Simulation summary

According to r2SCAN, BiPdS (P213) has an electronic DOS at the Fermi energy of 0.34 per eV per atom.
According to r2SCAN, Ta7Nb2 (P-3m1) has an electronic DOS at the Fermi energy of 1.23 per eV per atom.
According to r2SCAN, Y3Cu2Ga7 (R-3m) has an electronic DOS at the Fermi energy of 0.30 per eV per atom.
At the r2SCAN level, Pd6InSb2 (P-62m) shows an electronic DOS at the Fermi energy of 0.18 per eV per atom.